Within PET-OMat-S (machine-learned potential), 4H-SiC in P6_3mc (P63mc starting geometry) is found to have a total-energy difference E − E_P3m1 of 1.53 meV/atom.